Pu2SOF2 [P-4m2] by GGA-PBEsol → mixing energy relative to PuOF and PuSF in the P4/nmm structure 218.7 meV/atom
tetragonal Pu4SO3F4 [I-42m, #121] by HSE (remark: doubtful: it includes the strain energy of another functional's geometry) → mixing energy relative to PuOF and PuSF in the P4/nmm structure 61.54 meV/atom